{"compound": "a-InGaZnO4 (low density, 4.75 g/cc)", "system": "Ga atom (bonded to 4 O; 3.83 Å from the defect) at interstitial H (charge -1; as H on metal; nearest metals In at 1.7 Å, Zn at 2.8 Å, Ga at 3.6 Å and Ga at 3.8 Å)", "method": "HSE06 on r2SCAN geometries", "remark": "such values missed their lab check; a learned potential made the glass; usually not the lowest form at this charge", "⁷¹Ga C_Q [MHz]": -10.2}